{"formula": "Tl₂Sn₂TaO₅", "sg": "P2/c, monoclinic", "xc": "r²SCAN", "mass density [g/cm³]": 8.71, "energy above the convex hull of competing phases [meV atom⁻¹]": 45, "cohesive energy [eV atom⁻¹]": 5.04, "N(EF) [per eV per atom]": 0.11}
{"formula": "InZr₃N₅", "sg": "C2/m, monoclinic", "xc": "r²SCAN", "mass density [g/cm³]": 6.24, "energy above the convex hull of competing phases [meV atom⁻¹]": 75, "cohesive energy [eV atom⁻¹]": 6.18}